When the gas-phase reaction Mo(CO)5(NCMe) → Mo(CO)5 + MeCN (NCMe: acetonitrile) is calculated with ωB97M-V//PBE0-D3(BJ) (remark: this method missed its lab check), the Gibbs energy of reaction at 500 K and 1 bar is 43 kJ/mol and the Gibbs energy of reaction at 700 K and 1 bar is 11 kJ/mol. When the gas-phase reaction Sc(OEt)3 → Sc(OH)(OEt)2 + C2H4 is calculated with ωB97M-V//PBE0-D3(BJ) (remark: not checked against measurements), the Gibbs energy of reaction at 500 K and 1 bar is -21 kJ/mol. We ran ωB97M-V//PBE0-D3(BJ) on the gas-phase reaction [InMe2I]2 → 2 InMe2I and found that its Gibbs energy of reaction at 500 K and 1 bar is 16 kJ/mol and its Gibbs energy of reaction at 700 K and 1 bar is -25 kJ/mol.